{"formula": "IrCoFe6", "sg": "Cmmm", "case": "Ir-193 Mossbauer data", "xc": "r²SCAN", "Ir Mössbauer ΔEQ [mm/s]": 0.73, "EFG Vzz (Ir) [×10²¹ V/m²]": 4.45, "Ir-site field-gradient asymmetry parameter": 0.60}
{"formula": "Cu2Ag2O3", "sg": "I4_1/amd", "xc": "r²SCAN", "AFM ordering temperature (TN) [K]": 45, "magnetic transition temperature (MFA) [K]": 91, "paramagnetic Curie temperature θp [K]": -136}
{"formula": "Rb4AuO", "sg": "Cmcm", "xc": "r2SCAN+rVV10", "EFG Vzz (Au) [×10²¹ V/m²]": 2.33, "Au-site field-gradient asymmetry parameter": 0.95, "abs(CQ) for Au [MHz]": 30.8, "Au NQR frequency ν_NQR (highest line) [MHz]": 17.6}
{"formula": "PtYAs", "sg": "P6_3/mmc", "xc": "r2SCAN+SOC", "remark": "The undoped crystal's own electrons and holes change the coefficient by 10 μV/K or more up to 10²¹ per cm³ at 300 K, up to 10²¹ at 600 K and up to 10²¹ at 900 K, and the second set's often at heavier doping and lower temperature too. Those values, of which some even have their sign reversed, hang on the overlap, and on giving electrons and holes the same relaxation time. r2SCAN can close a real gap", "Seebeck coefficient at zero doping and T = 300 K [uV/K]": -7}
{"formula": "Ba6Ir2Au", "sg": "P-31m", "case": "197Au Mössbauer spectrum", "xc": "r²SCAN", "Au Mössbauer ΔEQ [mm/s]": -0.59, "EFG Vzz (Au) [×10²¹ V/m²]": -5.57, "Au-site field-gradient asymmetry parameter": 0.00}
{"formula": "Na8GeAs4", "sg": "Fd-3m", "case": "interstitial H", "xc": "DD-RSH-CAM", "remark": "further charges may be stable", "(+/-) defect level above the top of the valence band [eV]": 0.97, "(+/-) defect level below the bottom of the conduction band [eV]": 0.07}
{"formula": "CrMnRhSi", "sg": "F-43m", "xc": "r²SCAN", "universal anisotropy factor AU": 1.1}
{"formula": "TiGeTe6", "sg": "C2/m", "case": "negative charge carriers (e⁻)", "xc": "HSE06+SOC", "S (300 K, doping 1e+21 cm⁻³) [uV/K]": -32}
{"formula": "Pt6Pd5Co", "sg": "Immm", "xc": "r²SCAN", "Co-site field-gradient asymmetry parameter": 0.09}
{"formula": "ZnAuSc2", "sg": "P4/mmm", "xc": "r²SCAN", "EFG Vzz (Au) [×10²¹ V/m²]": 12.9, "Au-site field-gradient asymmetry parameter": 0.00}
{"formula": "film of SiC(111)B [F-43m] on Zr2N2S(0001) [P6_3/mmc]", "xc": "r2SCAN+rVV10", "ideal work of separation [J m⁻²]": 1.45, "closest atomic contact across the interface [Å]": 1.74, "interfacial dipole shift [eV]": 0.70}
{"formula": "Ir6Sr4O19", "sg": "I23", "xc": "r²SCAN", "abs(CQ) for Ir [MHz]": 395, "Ir NQR frequency ν_NQR (highest line) [MHz]": 198}